DFT results

With DFT-r2SCAN, we obtain for a vacancy–P defect pair (VSi–PGe) in zinc blende Si₀.₅Ge₀.₅ (chemically ordered alloy, total spin moment of 2 μ_B in the -1 charge state and 1 μ_B in the -2 charge state) (remark: the spin is unsure; such energies were too low in their lab check) a vertical photoionization energy for electron emission from charge state -2 of 0.24 eV, a vertical emission energy for radiative hole capture at charge state -2 of 0.53 eV and a vertical optical ionization energy, hole to the valence band, initial charge state -1 of 0.75 eV.
Calculations on Te replacing Se (TeSe) in monoclinic As₂Se₃ (C2/m) (4i lattice site, nearest-neighbour shell of 3 As atoms, mean separation 2.62 Å) with DFT-HSE06 (remark: a lower state may be missing; this method missed its lab check) yield an only stable charge state of 0.00 e.
With r2SCAN+rVV10//rev-vdW-DF2, we obtain for *AlH₃F → *AlH₂F + *H on the Al/Ru-terminated RuAl(110) facet (remark: the same calculation in rev-vdW-DF2 missed its lab check; the barrier may be too low, as DFT didn't follow the whole path; the slab's lower magnetic state isn't used) an Ea from the adsorbed reactant of 0.07 eV.
With rev-vdW-DF2, we obtain for the band of the bend of NH bonded to three Al (the higher in wavenumber of 2 such; one mode per cell) at the reacting site after the step O-H* + HfCl4 → O-HfCl3* + HCl on AlN(10-10), with one OH on each top Al and one H on each top N (0.9 nm² cell) (remark: the product may have lower forms) a wave number (harmonic) of 1000 1/cm.
With DFT-HSE06, we obtain for C on O's site in a stack of amorphous Al2O3 between TiN(001) electrodes with 5.2 more O per nm² (8.7 Å from the electrode's outer plane at interface 1, in the amorphous Al2O3, at a site bonded to 3 Al, 8.6×10¹³ per cm²) (remark: one site in one model; includes another atom's leaving its site) a charge state of the defect when the electrode sets the Fermi level of 2 e, an electrons donated by the defect to the electrode (Bader) of 0.73, a d(C–O), shortest bond of the C atom of 1.290 angstrom and a QTAIM atomic charge of C of -0.25 e.
With DFT-r2SCAN, we obtain for B diffusion along the Σ5 (001) twist grain boundary in bcc Mo (remark: this method missed its lab check) a barrier to interstitial diffusion of B along [310] of 1.88 eV and a barrier to interstitial diffusion of B along [1̄30] of 1.88 eV.
Calculations on Se-substituted AlAs (F-43m, As-site dopant fraction 6.25%, dopant concentration 1.4×10²¹ cm⁻³) (neutral dopants arranged periodically, fixed undoped r2SCAN cell, without spin-orbit interaction) with TASK on r2SCAN geometries (remark: not checked against measurements) yield an energy of the lowest split conduction-band-edge level in the doped crystal relative to the undoped edge of -0.296 eV, a fraction of conduction-band-edge spectral weight in the lowest of the split levels of 33 %, an E(2nd-lowest split CBM level, doped) − E_CBM(undoped) of -0.053 eV and a spectral weight of the second-lowest sublevel of the split CBM of 67 %.
With HSE06 ΔSCF on r2SCAN geometries, we obtain for an O atom (neighbours In at 2.07 Å (which has 5 O), In at 2.23 Å (6 O), In at 2.27 Å (6 O), In at 2.39 Å (5 O); 2.26 Å from the defect) at an O vacancy (charge +2; the missing O was bonded to 3 In and 1 Ga; nearest metals In at 2.2 Å, In at 2.3 Å, Ga at 2.4 Å, In at 2.5 Å and In at 3.3 Å) in amorphous oxide with a metal composition of In:Ga:Zn = 2:1:1 (remark: not checked against measurements; a learned potential made the glass; without the cell's charged background, about 0.2 eV higher per unit of positive charge) an O 1s binding energy relative to the average for oxygen in the defect-free film of 0.19 eV.
With HISS, we obtain for Si on Al's site near the interface of Al2O3 on Si(001) (2.5 Å into the amorphous Al2O3 from interface 2, the lower (001) face of Si against Al2O3, at a site bonded to 4 O) (remark: one site in one model; shallow levels aren't counted; includes a wider rearrangement of the stack) a single stable charge state over the full range of EF in the Si gap of 1 e.
With rev-vdW-DF2, we obtain for the band of the Si-O stretch of OH bonded to Si (mixed with the antisymmetric Si-O stretch of OH bonded to Si; the higher in wavenumber of 2 such; 3 modes per cell) at the reacting site after the step O-H* + HfCl4 → O-HfCl3* + HCl on α-quartz SiO₂(0001) surface with 9.7 geminal silanols/nm² (cell area 1.4 nm²) (remark: such values missed their lab check in r2SCAN+rVV10; the product may have lower forms) a harmonic vibrational frequency (intensity-weighted average) of 932 1/cm.
Calculations on a Hf atom (bonded to 1 H at 1.98 Å and 6 O at 2.06 to 2.29 Å; bonded to the added H; 2.7 Å into the monoclinic HfO2(010) from the electrode's outer plane) at interstitial H (1.6 Å into the monoclinic HfO2(010) from the electrode's outer plane) in a stack of monoclinic HfO₂(010) film with Mo(110) top and bottom electrodes and 5.6 × 10¹⁴ cm⁻² of extra oxygen with PBEsol ΔSCF on r2SCAN geometries (remark: atoms' shifts narrowly missed their lab check; one small model of the interface; the shift's zero is unsure by a few tenths of an eV; the frozen core made Hf's shifts 21% too large in test molecules) yield a Hf 4f binding energy shift referenced to the average in defect-free monoclinic HfO₂(010) at 3–5.5 Å from the metal of -0.63 eV, a Hf 4f core-level shift in the initial-state approximation, referenced to the average over sites 3–5.5 Å from the metal in defect-free m-HfO₂(010) of -0.26 eV and a screening part of the Hf 4f XPS chemical shift, measured from the mean line position 3–5.5 Å away from the metal in (010)-oriented monoclinic HfO₂ with the defect absent of -0.37 eV.
Calculations on a Si atom (bonded to 3 O at 1.62 to 1.64 Å and 1 Si at 2.42 Å; 1.4 Å from the defect's centre; 6.1 Å into the amorphous SiO2 from the interface) at an O vacancy (charge 0; 6.2 Å into the amorphous SiO2 from the interface) in a stack of monoclinic HfO₂(001) film on an amorphous SiO₂ substrate with PBEsol ΔSCF on HSE06 geometries (remark: atoms' shifts narrowly missed their lab check; one small model of the interface; the frozen core made Si's shifts 12% too large in test molecules) yield a Si 2p binding energy shift with respect to the same atom without the defect of -0.65 eV, an initial-state contribution to the Si 2p core-level shift relative to the same atom without the defect of -0.18 eV and a final-state component of the Si 2p CLS vs. the same atom in the defect-free cell of -0.47 eV.
With LAK on r2SCAN geometries, we obtain for an H atom (neighbours Zn at 1.75 Å (which has 3 O), In at 2.20 Å (4 O); nearest O at 2.38 and 2.74 Å) at interstitial H (charge 0; as H on metal; nearest metals Zn at 1.8 Å, In at 2.2 Å, In at 2.8 Å, In at 3.0 Å and Zn at 3.1 Å) in indium zinc oxide (amorphous, 5 In per 1 Zn) (remark: a learned potential made the glass; the structure isn't a minimum in HSE06; this form is never the stable one in HSE06) a local s spin magnetization inside the PAW sphere of 0.184 electrons.
With r2SCAN+rVV10, we obtain for a gain peak (mostly the antisymmetric C-H stretch of CH3 bonded to Si; the higher in wavenumber of 2 such) in the infrared difference spectrum (after less before, reacting groups only, field normal to the surface, 20 cm-1 line width) of the step O-H* + SiMe3(NMe2) → O-SiMe3* + HNMe2 on hydroxylated bixbyite Y₂O₃(111) slab carrying 3.1 bridge-bonded OH per nm² (cell area 1.9 nm²) (remark: such values missed their lab check in r2SCAN+rVV10; the product may have lower forms) a wave number (harmonic) of 3084 1/cm.
Calculations on Cu_Ge at the perfect screw dislocation in cubic Ge (Fd3̄m) (Burgers vector 1/2⟨110⟩, line along ⟨110⟩, core structure: glide set, reconstructed with a double period, one defect per 16.1 Å of line) with dielectric-dependent r2SCAN hybrid on r2SCAN geometries (remark: the same calculation in r2SCAN missed its lab check in Si; an electronic state is unsure) yield a dislocation binding energy (positive = attractive), EF at 48% of the gap above the VBM, charge -1 at the core and -2 in the bulk of 1.12 eV.
With optB88-vdW//rev-vdW-DF2, we obtain for the reaction MoO2Cl2* → MoO2Cl* + Cl* on Si-terminated Mo3Si(110) precovered with 7.4 Cl per nm² (1.35 nm² cell) (remark: the same calculation in rev-vdW-DF2 missed its lab check on clean surfaces' barriers; the layer rearranges into a higher form than its reference, and a lower one may exist; the barrier may be too high, as the path starts above the reactants' lowest state; the saddle is mainly another motion than the bond's breaking) an Ea from the adsorbed reactant of 1.50 eV.
Calculations on the Ruddlesden-Popper form of Ba₄Ti₃O₁₀ ((001) film at -2% biaxial strain, space group Fmm2, the ideal Ruddlesden-Popper cell's axes a ≤ b, single domain at 0 K and fixed strain) with DFT-PBEsol (remark: the same calculation in r2SCAN+rVV10 missed its lab check; functionals disagree on whether it's polar; the soft mode is very sensitive to the pseudopotentials; the cell is polar, so this may be a frozen ferroelectric's response) yield a smallest eigenvalue of the static dielectric tensor of 60.8, an intermediate principal static dielectric constant of 398 and a largest principal static dielectric constant of 476.
With LAK on r2SCAN geometries, we obtain for an In atom (bonded to 5 O; to 6 O without the defect; 2.76 Å from the defect) at an O vacancy holding one H (charge -1; as H on metal; the missing O was bonded to 3 In and 1 Zn; nearest metals Zn at 1.8 Å, In at 1.9 Å, Zn at 2.0 Å, In at 2.8 Å and In at 3.7 Å) in indium zinc oxide (amorphous, 1 In per 3 Zn) (remark: such values missed their lab check, which had only other elements; a learned potential made the glass; it may ionize in a larger cell; metals trap two of the electrons, and in HSE06 such forms are almost never as stable as charge +1; includes a lasting rearrangement of the glass) a QCC C_Q for In-115 of -250 MHz.
With r2SCAN+rVV10, we obtain for the etch step (*N)2(*NH)SiF + HF(g) → (*N)(*NH)SiF2 + *NH (HF breaking the Si-N back bond (to *N), with a neighbouring group of the surface as the proton's relay) on amorphous Si3N4 with 4.3 NH2 and 4.3 NH per nm² (at the Si that starts bonded to F at 1.61, N at 1.70, N at 1.78 and N at 1.82 Å, whose 1.82 Å bond breaks, 1.16 nm² cell) (remark: not checked against measurements; one patch of a glass that a learned potential made; one site of one small amorphous model; the surface is metastable, as it has a lower form) an energy of adsorption before reaction (negative = favourable) of -0.73 eV and a ΔEr for the best of the sites examined (separated reactants to product) of -2.25 eV.
With DFT-HSE06, we obtain for Nb replacing Ga (NbGa) in GaN (most stable configuration of each charge state) (remark: not checked against measurements) an E_f(strained) − E_f(unstrained) for q = +2 at EF = E_VBM, hydrostatic ΔV/V0 = -1.5% of 119 meV, an E_f(strained) − E_f(unstrained) for q = +2 at EF = E_VBM, hydrostatic ΔV/V0 = +1.5% of -115 meV, a formation enthalpy change of the defect in charge state +2 with -2% equibiaxial strain in the (001) plane, Fermi energy at the valence-band edge of 426 meV, a formation enthalpy change of the defect in charge state +2 with +2% equibiaxial strain in the (001) plane, Fermi energy at the valence-band edge of -148 meV, a strain-induced shift in formation energy for the lowest-energy defect orientation, uniaxial stress along [100], -1% strain, q = +2, EF = E_VBM of 145 meV and a strain-induced shift in formation energy for the lowest-energy defect orientation, uniaxial stress along [100], +1% strain, q = +2, EF = E_VBM of -1 meV.
With r2SCAN+rVV10//rev-vdW-DF2, we obtain for the reaction Mo(NH2)(PF3)4* → Mo(PF3)4* + NH2* on Mo/N-terminated β-Mo2N(001) (remark: this method puts whole depositions too far uphill) a ΔrE for separately adsorbed species of -0.02 eV.
Calculations on a F interstitial (Fᵢ) in GaSb (ground-state configuration along the migration path) with DFT-HSE06 (remark: not checked against measurements) yield a lowest diagonal component of the elastic dipole tensor in its principal axes, for charge state -1 and a Fermi level at the valence band edge (positive if it swells the crystal) of 0.7 eV, an intermediate principal value of the elastic dipole tensor (positive = expansive) for charge state -1, Fermi level at the VBM of 1.6 eV and a highest principal component of the elastic dipole tensor, P_max (charge state -1, Fermi level at the valence band maximum, positive for expansion of the host) of 1.6 eV.
Calculations on a C atom (in C4H10GaO3; bonded to 2 H, C and Ga; C-C 1.54 Å, C-Ga 1.97 Å) of the adsorbed product of the step O-GaEt2* + O3 → O-GaEt(CH2CH2-OOOH)* (earlier: GaEt3 binds at O-H and loses Et as C2H6) on β-phase Ga₂O₃ (010) facet with a hydroxyl layer of 5.8 terminally bound and 5.8 bridge-bonded OH per nm² (coverage 0.73 × 10¹⁴ cm⁻²) with PBEsol ΔSCF on r2SCAN+rVV10 geometries (remark: its lab check passed, but had no case like this; the product may have lower forms) yield a C 1s core-level binding energy (CLBE, from the surface's pre-adsorption vacuum level, aligned to one measured peak) of 288.59 eV.
Calculations on an O atom (bonded to 1 In and 3 Zn at 1.94 to 2.20 Å) in indium zinc oxide (amorphous, 2 In per 1 Zn) (quenched sample no. 7, free of defects) with r2SCAN with semicore states (remark: such values missed their lab check; a learned potential made the glass) yield a ¹⁷O QCC (C_Q) of 3.73 MHz.
Calculations on the CHCCHCCHO adsorbate on Rh(100) with optB88-vdW//rev-vdW-DF2 (remark: the same calculation in rev-vdW-DF2 missed its lab check) yield an energy of formation from CH₄(g), H₂O(g) and H₂(g) of 4.77 eV.
With PBEsol on rescaled r2SCAN geometries, we obtain for interstitial O (Oᵢ) diffusion in cubic NiSi₂ (Fm3̄m) (remark: not checked against measurements) a classical energy barrier to three-dimensional migration (no ZPE) of 0.74 eV and a ZPE-corrected 3D migration barrier (ZPE from r2SCAN) of 0.71 eV.
With HSE06 ΔSCF on r2SCAN+rVV10 geometries, we obtain for a Cl atom (bonded to Si of the surface) of adsorbed atomic Cl on H-terminated Si(100)-(2×1) (one H per dimer atom) (coverage 0.85 × 10¹⁴ cm⁻²) (remark: its lab check passed, but had no case like this; a bond of the surface opens) a Cl 2p3/2 core-level binding energy (CLBE, from the surface's pre-adsorption vacuum level, aligned to one measured peak) of 203.92 eV.
With RPBE//r2SCAN+rVV10, we obtain for the reaction Al(THF)* + THF(g) → Al(THF)2* at the added Al atom (originally bonded to 5 F) on α-AlF₃(011̄2) decorated with a single added AlF₃ unit (1.92 nm² surface cell) (remark: not checked against measurements; a state may be metastable) an energy change on ligand uptake of -0.82 eV.
With rev-vdW-DF2, we obtain for the NiAl(100) slab with one Ag atom substituted at the Ni site 1.4 Å below its Al-terminated surface (remark: this method missed its lab check on pure metals; metastable, as a structure with a displaced host atom lies lower; reference state: run without spin, though it may be magnetic) an E_seg (vs. equivalent site 4.3 Å deep, negative when this site is preferred) of -0.14 eV.
Calculations on a N–N defect pair (NO–NO) in monoclinic ZrO₂ (P2₁/c) (charge +2, spin 1, on the O site with 3 Zr at a mean 2.09 Å and the O site with 3 Zr at a mean 2.09 Å, about C1 symmetry, nucleus: O with 3 Zr at 2.07 to 2.12 Å, 2.67 Å from the atom with the most spin) with DFT-HSE06 (remark: the ground state is unsure) yield a ¹⁷O A-tensor eigenvalue of smallest magnitude of -1.96 MHz, a ¹⁷O principal hyperfine coupling constant (middle by magnitude) of -2.08 MHz, a ¹⁷O HFC principal value Aii (greatest in magnitude) of -7.97 MHz and a core correction A1c to the ¹⁷O Fermi-contact hyperfine coupling of 1.44 MHz.
Calculations on chlorine incorporated in place of oxygen in an amorphous Ga-Zn-O network (Ga-to-Zn ratio of 2 to 1) (at an O site with original Ga–O bond lengths of 1.86, 1.92 and 2.02 Å) with DD-PBE0 (remark: a learned potential made the glass; not checked against measurements; one site in one model) yield a Fermi level, counted upwards from the conduction band minimum, at which the ion takes two electrons and parts into a neutral O vacancy and a distant ion (charge +1) of 0.17 eV.
With LAK on r2SCAN geometries, we obtain for a Ga atom (bonded to 4 O; to 5 O without the defect; 2.32 Å from the defect) at an O vacancy (charge +2; the missing O was bonded to 2 In, 1 Ga and 1 Zn; nearest metals Zn at 2.3 Å, Ga at 2.3 Å, In at 2.4 Å, In at 2.4 Å and Zn at 3.7 Å) in amorphous InGaZnO₄ quenched at 3 K/ps (remark: such values missed their lab check; a learned potential made the glass) a ⁷¹Ga C_Q of 27.2 MHz.